HSE06 hybrid DFT run on o-hafnium(IV) oxide (Pca21), Se on the O site (Se_O), 4a position with (x, y, z) = (0.13, 0.43, 0.36) finished: E(4+/2+) - E_VBM = 1.33 eV, E_CBM - E(4+/2+) = 4.75 eV, E(2+/0) - E_VBM = 2.09 eV, E_CBM - E(2+/0) = 3.99 eV
HSE06 hybrid DFT run on Ca2ScSbO6 (P21/c), H in an interstitial position (H_i) finished: E(1+/1-) - E_VBM = 4.74 eV, E_CBM - E(1+/1-) = 1.05 eV
r²SCAN with HSE06 band edges run on BaSb2O6 (P-31m), Si on Sb's site (remark: further charges may be stable) finished: E(0/1-) - E_VBM = 2.27 eV, E_CBM - E(0/1-) = 2.56 eV
DD-RSH-CAM run on InSiS3 (C2/m), S vacancy, site 4i at 0.43 0 0.74 finished: E(0/1-) - E_VBM = 1.87 eV, E_CBM - E(0/1-) = 0.74 eV, E(1-/2-) - E_VBM = 2.12 eV, E_CBM - E(1-/2-) = 0.49 eV